Simulation summary

crystal & space group & case & theory & remark & result \\
\hline
AlIr & Pm-3m, no. 221 & slip by 1/2[1-11] on (110), 2% in-plane biaxial compression & LDA on r²SCAN geometries & not checked against measurements & generalised stacking fault energy at complete slip, with relaxation restricted to the normal direction 1223 mJ/m² \\
Si₄O₅N₂ with an amorphous structure & - & one Ar atom, at the migration bottleneck of one glass model, inside a ring with 8 Si, 4 N and 4 O members, centred 1.83 Å from the nearest atom before gas insertion, tightest contact 2.45 Å from guest Ar to host O & r²SCAN on r²SCAN+rVV10 geometries & not checked against measurements; a learned potential made the glass & energy barrier for permeation from the gas phase to the highest saddle point on the most favourable path through the glass 3.23 eV; activation energy for diffusion, from the most stable site to the top of the easiest path through the glass 2.99 eV \\
single iron adatom on suspended monolayer MoS₂ (1H polytype) without defects & - & - & HSE06+rVV10 on r²SCAN+rVV10 geometries & the same calculation in r2SCAN+rVV10 missed its lab check & binding strength at the deepest site, measured from the isolated atom (positive if bound) 1.04 eV; transition-state energy relative to the isolated atom, for passage through the sheet 1.13 eV \\
Si(100)-(2×1), with one Br on each dimer atom & - & etch step Br2(g) → Br (near the surface, with no covalent bond to it) + Br (on its neighbour Si), with none of the surface's bonds parted, where Br isn't free, but shares its unpaired electron with Br, 2.9 Å away (the first reaction of Br2 near the Si-Si back bond of (*Si)2(*SiBr)SiBr), 1.18 nm² cell & r²SCAN+rVV10 & a structure isn't fully relaxed; the saddle may be that of another motion & ZPE correction to the activation energy from the adsorbed state -0.03 eV; zero-point correction to the apparent activation barrier, measured from the separated reactants -0.02 eV \\